compound & space group & method & bulk modulus B$_0$ [GPa] \\
\hline
HfTiPd & P4/nmm & DFT (PBEsol) & 151 \\
ZrAuCuZn & F$\bar{4}$3m & DFT (PBEsol) & 145 \\